We ran SOGGA on ZrTi$_{3}$NbN$_{5}$ (R3m, No. 160) and found that its density of states within about 0.4 eV of the Fermi energy is 0.411 states/eV per atom.

When AgRh$_{3}$Pt$_{5}$ (Fmm2, No. 42) is calculated with DFT (r2SCAN), the density of states within about 0.4 eV of the Fermi energy is 1.529 states/eV per atom.

We ran DFT (r2SCAN) on Fe on the Mo site (FeMo) (site 2 of 3) in Hf$_{3}$Nb$_{2}$Mo$_{3}$C$_{4}$ (P3m1, No. 156) (1 in 12) and found that its density of states within about 0.4 eV of the Fermi energy is 0.631 states/eV per atom, its spin polarisation of the electronic states near the Fermi level is 0.91 %, its net spin magnetisation per cell is 4.169 μ_B and its maximum local spin moment is 3.226 μ_B.

We ran DFT (r2SCAN) on Ti$_{2}$Nb$_{2}$Mo$_{2}$CoCu (P$\bar{4}$m2, No. 115) and found that its density of states within about 0.4 eV of the Fermi energy is 0.705 states/eV per atom, its spin polarisation of the electronic states near the Fermi level is 12.17 % and its maximum local spin moment is 1.333 μ_B.

When a neutral Zn-on-Rh antisite (ZnRh) in TaRhCoZn (I$\bar{4}$m2, No. 119) (32-atom cell) is calculated with r2SCAN+rVV10, the density of states within about 0.4 eV of the Fermi energy is 0.435 states/eV per atom.

We ran hybrid DFT (HSE06) on a neutral Li-on-Zr antisite (LiZr) (site 2 of 2) in LiZr$_{3}$ (I4/mmm, No. 139) (32-atom cell) and found that its density of states within about 0.4 eV of the Fermi energy is 0.891 states/eV per atom.

We ran vdW-DF3-opt1 on Ca$_{6}$CuPd$_{2}$Au$_{3}$ (Cmmm, No. 65) and found that its density of states within about 0.4 eV of the Fermi energy is 0.502 states/eV per atom and its mixing enthalpy with respect to P4/mmm Ca$_{2}$PdAu and P4/mmm Ca$_{2}$CuAu is -4.963 meV atom⁻¹.

We ran rSCAN on W$_{2}$MoSi$_{5}$C$_{8}$ (R3m, No. 160) and found that its density of states within about 0.4 eV of the Fermi energy is 0.312 states/eV per atom.